Calculated properties

Crystal, Symmetry, System, Method, Remark, Result
Mn3FeAl4, P4/mmm, -, DFT (LDA), -, "near-Fermi-level density of states (DOS, window half-width ≈ 0.2 eV) 0.817 states/eV per atom; electron spin polarization in an energy window around EF -61.38 %; maximum spin magnetic moment on a single atom 1.808 μB; MAE (positive for easy axis) 0.112 meV atom⁻¹; MAE density (easy axis if positive) 1.514 MJ/m³; atomic orbital magnetic moment (most magnetic element) 0.065 μB"
Mn3Al2B2, Cmmm, magnetic moments reversed on every other (100) plane, DFT-PBEsol, -, total magnetic moment per atom 0.0 μB per atom
Ba3As2S8, P-3m1, "+1.5% equibiaxial strain in (0001), other strain components zero", DFT (LDA), -, hole eff. mass (directional harmonic avg.) 0.817 mₑ
Sn2PTeSe3, C2, -, DFT-r2SCAN, -, theoretical density 5.277 g/cm3; avg. NN distance rNN 2.640 angstrom; lattice constant a 13.66 angstrom; unit cell dimension b 8.333 angstrom; lattice constant c 9.632 angstrom; β (conventional cell) 133.4 deg
SrVFeP2, I-4m2, -, PET-OMat-S (machine-learned potential), without LO-TO splitting, ω_max(Γ) 395 cm^-1
C6H16ClIN2Zn, C2/c, under 3 GPa pressure, SevenNet-l3i5+D3(BJ) (machine-learned potential), without LO-TO splitting, ω_max(Γ) 3157 cm^-1
Mg3Y2CuAu, C2, C2 ordered phase, optB88-vdW, doubtful: it includes the strain energy of another functional's geometry, energy relative to the Amm2 ordering 3.380 meV atom⁻¹
InGa5P2Sb4, P3m1, -, N12, -, cell volume per atom 26 Å^3/atom
Al6AsSb5, Pmm2, -, PET-OMat-S (machine-learned potential), -, cell volume per atom 29 Å^3/atom
Mg5ZrTa3, C2/c, -, r2SCAN+SOC, -, "near-Fermi-level density of states (DOS, window half-width ≈ 0.4 eV) 0.547 states/eV per atom"
Sc2ZnSb4, P-4m2, biaxially strained by +1.6% in the (001) plane, PET-MAD-S 1.6 (machine-learned potential), -, cell volume per atom 24 Å^3/atom
C6H6IP, P21/m, at 1 GPa, RS-DDH, -, computed direct band gap 4.809 eV
TiCo2RuSi5, P3m1, -, PET-OMat-S (machine-learned potential), doubtful: it relaxed to a cell whose proportions differ from the given one's by over 8%; without LO-TO splitting, ω_max(Γ) 343 cm^-1
Ag2HfWO6, R3, -, DFT-r2SCAN, doubtful: two programs disagree under PBEsol, onset of the high-absorption region (α ≥ 10/μm) 2.780 eV; R(589 nm) 19.32 %; n at 589 nm 2.569; extinction coefficient k at 193 nm 1.063
Bi4Se3, R-3m, -, rev-vdW-DF2, -, cell volume per atom 31 Å^3/atom
Mn3FeCo2Ni6, Pmm2, -, DFT-r2SCAN, doubtful: the cell isn't fully relaxed, "near-Fermi-level density of states (DOS, window half-width ≈ 0.4 eV) 0.588 states/eV per atom; electron spin polarization in an energy window around EF -49.39 %; maximum spin magnetic moment on a single atom 3.629 μB"
HfSnSi2O8, I-4m2, -, DFT-PBEsol, -, lattice constant a 6.541 angstrom; lattice constant c 6.014 angstrom; theoretical density 6.213 g/cm3; avg. NN distance rNN 1.713 angstrom
Ta5Mn3, P4/mmm, +2.25% uniaxial strain along [001], DFT-r2SCAN, -, average transverse strain -0.604 %
CoNi2Ga, P4/mmm, "-3% equibiaxial strain in (001), other strain components zero", DFT-HSE06, -, total magnetic moment per atom 0.7 μB per atom
NICl6, P-421m, -, SevenNet-l3i5+D3(BJ) (machine-learned potential), without LO-TO splitting, ω_max(Γ) 606 cm^-1
PbAg2C2O6, P-3, -, MGGAC, -, effective mass of electrons 1.23 mₑ
CH7N7O4, Pc, biaxially strained by -3% in the (001) plane, r2SCAN+D4, doubtful, hole eff. mass (directional harmonic avg.) 3.971 mₑ
AgTlVF6, F-43m, biaxially strained by -1.5% in the (111) plane, DFT-r2SCAN, -, electron spin polarization in an energy window around EF 100 %; maximum spin magnetic moment on a single atom 1.021 μB; half-trace of the in-plane stress tensor (compression negative) -0.325 GPa
PtNi2CuCo4, P4mm, -, DFT-PBEsol, -, wavenumber of the lowest-lying optical phonon at the Brillouin zone centre (negative if imaginary) 72.72 cm^-1